Formula & Symmetry & Case & Method & Remark & Substitution energy [eV] \\
\hline
hexagonal Ga2S3 & - & bromine substitutional on sulfur (BrS) (site 3 of 3), 1 in 18 & r²SCAN+D4 & - & 1.3 \\
WC-type BRu & - & molybdenum substitutional on ruthenium (MoRu), 1 in 18 & PET-OMAD-S (machine-learned potential) & - & 0.6 \\
tetragonal CuO2Sr & - & bismuth substitutional on copper (BiCu), 1 in 8 & vdW-DF-cx & doubtful: it includes the strain energy of another functional's geometry & 0.1 \\
LaIr4Se8 & R-3m & I substituting for Se (site 1 of 2), 1 in 16 & PET-OMAD-S (machine-learned potential) & - & 0.0 \\
Na2GeSe3 & P21/c & S substituting for Se (site 2 of 3), 1 in 12 & r2SCAN & - & -0.2 \\
MgIr2In & Fm-3m & Ca substituting for Mg, 1 in 8 & OFR2 & doubtful: it includes the strain energy of another functional's geometry & 0.8 \\
Cu5S7Si2 & P1 & arsenic substitutional on silicon (AsSi), 1 in 4 & PBEsol & - & 1.9 \\
F4FeMg & C2/c & oxygen substitutional on fluorine (OF) (next to 1 Fe and 2 Mg), 1 in 16 & r2SCAN & - & 1.5 \\
stannite-type Cu2S4SnZn & - & manganese substitutional on copper (MnCu), 1 in 8 & SevenNet-l3i5+D3(BJ) (machine-learned potential) & - & -0.5 \\
Cd3SnS4 & P4/mmm & Sb substituting for S (next to 5 Cd and 1 Sn), 1 in 16 & r²SCAN+SOC & doubtful: it includes the strain energy of another functional's geometry & 1.9 \\
In3N6Sc2Y & Pmmm & sulfur substitutional on nitrogen (SN) (next to 4 In and 2 Sc), 1 in 24 & r²SCAN+D3(BJ) & doubtful: it includes the strain energy of another functional's geometry & 0.6 \\
As2CuPdSr2 & P-6m2 & barium substitutional on strontium (BaSr), 1 in 8 & r²SCAN+rVV10 & - & 0.2 \\
As4Cd2Ge & Pnma & manganese substitutional on arsenic (MnAs) (4-fold site), 1 in 16 & LDA & doubtful: it includes the strain energy of another functional's geometry & 2.8 \\
BaCrS2 & P4/nmm & Al substituting for Cr, 1 in 8 & r2SCAN & - & -0.3 \\
N2Pt & Pa-3 & tantalum substitutional on platinum (TaPt), 1 in 8 & SCAN & doubtful: it includes the strain energy of another functional's geometry & 0.1 \\
NiAs-type ScTe & - & tin substitutional on scandium (SnSc), 1 in 24 & r²SCAN+rVV10 & - & 3.1 \\
At2Hg & P4_2/nmc & copper substitutional on mercury (CuHg), 1 in 8 & r²SCAN+D3(BJ) & - & 1.0 \\
MgO2 & Pa-3 & Ir substituting for Mg, 1 in 8 & PBEsol & - & 6.0 \\
Ga7P4Sb3 & Cm & arsenic substitutional on antimony (AsSb) (site 1 of 3), 1 in 9 & HSE06 & doubtful: it includes the strain energy of another functional's geometry & -0.8 \\
In2Pt3 & P6_3/mmc & rhenium substitutional on platinum (RePt), 1 in 24 & PBEsol & - & 2.8 \\
Cd2Zn2S3Se & Amm2 & I substituting for S (site 2 of 2), 1 in 12 & PBEsol & - & 1.6 \\
Cs2Mn3Se4 & Ibam & Fe substituting for Mn (site 1 of 2), 1 in 12 & MACE-MPA-0 (machine-learned potential) & not the ground state & 0.9 \\
EuMg2Sb2 & P-3m1 & ytterbium substitutional on europium (YbEu), 1 in 6 & HSE06 & doubtful: it includes the strain energy of another functional's geometry & 0.3 \\
ThCr2Si2-type Co2NpSi2 & - & aluminum substitutional on silicon (AlSi), 1 in 10 & MACE-MPA-0 (machine-learned potential) & not the ground state & 1.0 \\